Crystal; Case; Theory; Remark; Result
aqueous silicon–hydrogen bond oxidation in the SiH(SiH3)2–H cluster model of Si with HO2⁻ as the oxidant; 6 further explicit waters, etchant at 1 mol/L, multistep oxidation; ωB97M-V/C-PCM//B3LYP-D4; this method missed its lab check; "Gibbs energy of activation at 25 °C taken as the largest increase from the reactants or any preceding minimum 84.3 kJ/mol; common logarithm of the transition-state theory (TST) rate per bond per second in 1 molar etchant at 25 °C -2.0"
the aqueous cleavage of the Si-O bond of Si(CH3)(OH)2-OSi(OH)3 (a cluster model of a low-k organosilicate) by two HF; 3 further explicit waters, etchant at 1 mol/L, its parts already together, associative path; LC-ωPBE-D3(BJ)/SMD//B3LYP-D4; this method missed its lab check; "Gibbs energy of activation at 25 °C taken as the largest increase from the reactants or any preceding minimum 70.1 kJ/mol; log₁₀(k_TST/s⁻¹) per bond (25 °C, [preassociated etchant] = 1 M) 0.5"
aqueous oxidation of the Ge-H bond of GeH2(SiH3)-H (a SiGe cluster model) by H2O2 with F⁻; 3 further explicit waters, etchant at 1 mol/L, its parts already together, one-step oxidation; r2SCAN-D4/SMD//B3LYP-D4; "this method missed its lab check; B3LYP-D4 and ωB97M-V disagree, so the saddle may be misplaced; ωB97M-V's barriers for Ge and SiGe are far above those from measured etch rates"; "Gibbs energy of activation at 25 °C taken as the largest increase from the reactants or any preceding minimum 93.9 kJ/mol; log₁₀(k_TST/s⁻¹) per bond (25 °C, [preassociated etchant] = 1 M) -3.6"
breaking of the Si-O bond of Si(OH)3-OH with H3PO4 as the aqueous etchant; no further explicit waters, etchant at 1 mol/L, an alternative to the lowest path found, associative path; ωB97M-V/SMD//B3LYP-D4; this method missed its lab check; Gibbs energy of activation at 25 °C taken as the largest increase from the reactants or any preceding minimum 60.2 kJ/mol
Sn–O bond cleavage in Sn(OH)3-OSn(OH)3 (a cluster model of SnO2) by F⁻ in aqueous solution; no further explicit waters, etchant at 1 mol/L, an alternative to the lowest path found, a path on which the metal first binds the new group; PBE0-D3(BJ)/SMD//B3LYP-D4; "this method missed its lab check; the metal has fewer neighbors than in many solids, so may react far more easily than its film; the metal may hold too few waters; with so few waters the barrier may be far off; ωB97M-V's barriers on metals are below measured ones; forms with a further bridge, which can be much lower, were left out"; Gibbs energy of activation at 25 °C taken as the largest increase from the reactants or any preceding minimum 103.0 kJ/mol
the aqueous cleavage of the Ge-Si bond of GeH(SiH3)2-SiH3 (a cluster model of SiGe) by HF2⁻ with NH4⁺; 3 further explicit waters, etchant at 1 mol/L, its parts already together, direct path with no adduct; PBE0-D3(BJ)/SMD//B3LYP-D4; "this method missed its lab check; ωB97M-V's barriers for Ge and SiGe are far above those from measured etch rates"; "Gibbs energy of activation at 25 °C taken as the largest increase from the reactants or any preceding minimum 180.0 kJ/mol; log₁₀(k_TST/s⁻¹) per bond (25 °C, [preassociated etchant] = 1 M) -18.7"
the aqueous cleavage of the Sn-N bond of Sn(OH)3-NHSn(OH)3 (a cluster model of the oxidised surface of a nitride of Sn) by HF; 3 further explicit waters, etchant at 1 mol/L, a path on which the metal first binds the new group; PBE0-D3(BJ)/SMD//B3LYP-D4; "this method missed its lab check; the metal has fewer neighbors than in many solids, so may react far more easily than its film; the metal may hold too few waters; ωB97M-V's barriers on metals are below measured ones; forms with a further bridge, which can be much lower, were left out"; "Gibbs energy of activation at 25 °C taken as the largest increase from the reactants or any preceding minimum 67.9 kJ/mol; common logarithm of the transition-state theory (TST) rate per bond per second in 1 molar etchant at 25 °C 0.9"
cleavage of the Ta–O bond by aqueous OH⁻ in the TaO(OH)2-OTaO(OH)2 cluster model of Ta2O5; 3 further explicit waters, etchant at 1 mol/L, hydrolysis; ωB97M-V/C-PCM//B3LYP-D4; "this method missed its lab check; the metal has fewer neighbors than in many solids, so may react far more easily than its film; the metal may hold too few waters; ωB97M-V's barriers on metals are below measured ones; forms with a further bridge, which can be much lower, were left out"; "Gibbs energy of activation at 25 °C taken as the largest increase from the reactants or any preceding minimum 56.1 kJ/mol; common logarithm of the transition-state theory (TST) rate per bond per second in 1 molar etchant at 25 °C 3.0"
H3O⁺-mediated Ti–O bond hydrolysis in Ti(OH)3–OTi(OH)3 (TiO2 cluster model) in aqueous solution; 3 further explicit waters, etchant at 1 mol/L, hydrolysis; ωB97M-V/C-PCM//B3LYP-D4; "this method missed its lab check; the metal has fewer neighbors than in many solids, so may react far more easily than its film; the metal may hold too few waters; ωB97M-V's barriers on metals are below measured ones; forms with a further bridge, which can be much lower, were left out"; "Gibbs energy of activation at 25 °C taken as the largest increase from the reactants or any preceding minimum 48.9 kJ/mol; common logarithm of the transition-state theory (TST) rate per bond per second in 1 molar etchant at 25 °C 4.2"
cleavage of the Si–N bond of the silicon nitride cluster model SiF3-NHSiF3 by HF in aqueous solution; 3 further explicit waters, etchant at 1 mol/L, associative path; r2SCAN-D4/SMD//B3LYP-D4; "this method missed its lab check; ωB97M-V's Si-N barriers are far below those from measured etch rates"; "Gibbs energy of activation at 25 °C taken as the largest increase from the reactants or any preceding minimum 30.8 kJ/mol; common logarithm of the transition-state theory (TST) rate per bond per second in 1 molar etchant at 25 °C 7.4"
GeH2(SiH3)-H + H2SO5 reaction (aqueous Ge-H oxidation, cluster model of SiGe); 3 further explicit waters, etchant at 1 mol/L, its parts already together, one-step oxidation; ωB97M-V/SMD//B3LYP-D4; "this method missed its lab check; B3LYP-D4 and ωB97M-V disagree, so the saddle may be misplaced; probably too high, as this functional overestimates saddles with a long O-O bond; ωB97M-V's barriers for Ge and SiGe are far above those from measured etch rates"; "Gibbs energy of activation at 25 °C taken as the largest increase from the reactants or any preceding minimum 133.3 kJ/mol; log₁₀(k_TST/s⁻¹) per bond (25 °C, [preassociated etchant] = 1 M) -10.6"
aqueous oxidation of the Si-H bond of Si(CH3)3-H (a cluster model of hydrogen-rich SiC or SiCO) by HO2⁻; 3 further explicit waters, etchant at 1 mol/L, a second alternative to the lowest path found, multistep oxidation; ωB97M-V/C-PCM//B3LYP-D4; this method missed its lab check; Gibbs energy of activation at 25 °C taken as the largest increase from the reactants or any preceding minimum 111.9 kJ/mol